Calculated properties

* tetragonal IrPdGe (space group P4/nmm), substitutional nickel on the palladium site, 1 in every 8 substituted: PBEsol lattice constant a 3.866 Å, lattice constant c 6.135 Å, mean distance from the doped site to its nearest neighbour 2.381 Å, change in volume per atom -0.496 %
* TaNbCo4 (space group F-43m): PBE lattice constant a 6.721 Å
* orthorhombic TiSi (space group Cmmm), substitutional manganese on the titanium site, 1 in every 16 substituted: PBE lattice constant a 3.632 Å, lattice constant b 4.201 Å, lattice constant c 3.798 Å, mean distance from the doped site to its 12 nearest neighbours 2.700 Å, change in volume per atom -0.909 %
* rock salt TiN (space group Fm-3m), substitutional carbon on the nitrogen site, 1 in every 16 substituted: PBEsol lattice constant a 4.211 Å, mean distance from the doped site to its 6 nearest neighbours 2.091 Å, change in volume per atom 0.364 %
* monoclinic W2MoGe2Si4 (space group Cm): PBE lattice constant a 12.65 Å, lattice constant b 3.267 Å, lattice constant c 8.003 Å
* rhombohedral HfNbCN (space group R3m): PBE lattice constant a 3.194 Å, lattice constant c 15.74 Å, density 10.66 g/cm³, mean distance to the nearest neighbour 2.247 Å, shortest distance between two atoms 2.224 Å
* trigonal HfPtSe3Te (space group P3m1), substitutional phosphorus on the selenium site (site 2 of 3), 8.33% P doping, -1% biaxial strain in the (0001) plane: PBE+D3(BJ) lattice constant a 3.753 Å, lattice constant c 11.39 Å, mean distance from the doped site to its 3 nearest neighbours 2.385 Å, change in volume per atom -1.023 %
* B20 RuGe (space group P2_13), substitutional silicon on the germanium site, 1 in every 16 substituted: PBEsol lattice constant a 4.822 Å, mean distance from the doped site to its 13 nearest neighbours 2.759 Å, change in volume per atom -0.483 %
* rhombohedral TiSn3S8 (space group R-3m), substitutional indium on the tin site, 1 in every 6 substituted: r2SCAN lattice constant a 7.429 Å, lattice constant c 17.42 Å, mean distance from the doped site to its 6 nearest neighbours 2.627 Å, change in volume per atom 0.337 %
* rhombohedral Cs2CdSe2O6 (space group R-3m), substitutional aluminum on the cadmium site, 1 in every 4 substituted: PBEsol lattice constant a 5.784 Å, lattice constant c 20.70 Å, mean distance from the doped site to its 6 nearest neighbours 1.973 Å, change in volume per atom -1.416 %
* ferroelectric LiNbO3 (space group R3c): PBE lattice constant a 5.186 Å, lattice constant c 14.00 Å, density 4.517 g/cm³, mean distance to the nearest neighbour 1.924 Å, mean distance from Li to its 6 nearest neighbours 2.173 Å; vs lab value: a = 5.147, c = 13.856 Å (stoichiometric, hexagonal axes), density 4.7 g/cm³ (point group 3m, single crystal)
* monoclinic ordered GeS0.5Se0.5 (space group P2_1/m): rev-vdW-DF2 lattice constant a 4.363 Å, lattice constant b 3.790 Å, lattice constant c 10.79 Å, density 4.769 g/cm³, mean distance to the nearest neighbour 2.493 Å, β of the conventional cell 90.53 °